Compound & System & Functional & Remark & Gallium 2p core-level binding energy minus its mean value in the film without defects [eV] \\
\hline
amorphous InGaZnO4 of low density (5.24 g/cm³) & Ga atom (neighbours O at 1.85, 1.85, 1.86 and 1.93 Å; nearest metal Ga at 3.02 Å; 2.45 Å from the defect) at interstitial H (charge +1; as a hydroxyl; nearest metals Ga at 2.5 Å, Zn at 2.7 Å, In at 2.9 Å, Ga at 3.0 Å and In at 3.0 Å) & HSE06 ΔSCF on r²SCAN geometries & not checked against measurements; a learned potential made the glass; without the cell's charged background, about 0.2 eV higher per unit of positive charge & 0.60 \\